## Nb2Os3Sn2 (R3m), -3% uniaxial strain along [0001], other dimensions held
r2SCAN results
absorption edge at α = 10 μm⁻¹: 1.401 eV
R(589 nm): 54.77 %
index of refraction at 589 nm: 5.778
extinction coefficient at 589 nm: 2.270
index of refraction at 193 nm: 1.637
extinction coefficient at 193 nm: 2.619

## Cl6 I1 Rb1 (R-3m)
HSE06 results
absorption edge at α = 10 μm⁻¹: 2.602 eV
R(589 nm): 20.01 %
index of refraction at 589 nm: 2.619
extinction coefficient at 589 nm: 0.000
index of refraction at 193 nm: 0.093
extinction coefficient at 193 nm: 0.833